{"compound": "melt-quenched amorphous silicon aluminum lanthanum oxide (Al/(Si+Al+La) = 0.35, La/(Si+Al+La) = 0.28)", "method": "r2SCAN+rVV10", "remark": "a learned potential made the glass", "mass density (ρ) [g/cm3]": 3.935, "modulus of elasticity in tension [GPa]": 87.5, "mean coordination of the cations": 5.01, "mean bond distance [Å]": 2.038, "ΔEf [eV atom⁻¹]": -3.30}
{"compound": "melt-quenched amorphous tantalum titanium bismuth oxide (Ti/(Ta+Ti+Bi) = 0.44, Bi/(Ta+Ti+Bi) = 0.06)", "method": "r2SCAN+rVV10", "remark": "a learned potential made the glass", "mass density (ρ) [g/cm3]": 6.293, "modulus of elasticity in tension [GPa]": 97.7, "mean coordination of the cations": 5.57, "mean bond distance [Å]": 1.969, "ΔEf [eV atom⁻¹]": -3.05}
{"compound": "a-Co-Fe-B (29 at.% Fe and 20 at.% B, balance Co)", "method": "r2SCAN", "remark": "a learned potential made the glass", "mass density (ρ) [g/cm3]": 7.962, "mean coordination": 12.3, "mean bond distance [Å]": 2.432, "ΔEf [eV atom⁻¹]": 0.0125}
{"compound": "melt-quenched amorphous lanthanum hafnium zirconium oxide (La0.78Hf0.14Zr0.08O1.61)", "method": "r2SCAN with HSE06's shift", "remark": "a learned potential made the glass", "calculated Tauc bandgap Eg [eV]": 5.07, "n(633 nm)": 2.083}